Calculated properties

Task: estimate the TM result for the titanium lead oxide Ti3PbO (#221).
Answer: V/N 15.1 Å^3/atom

Task: estimate the LDA result for Ag2CdSiO4 (I-4).
Answer: V/N 12.5 Å^3/atom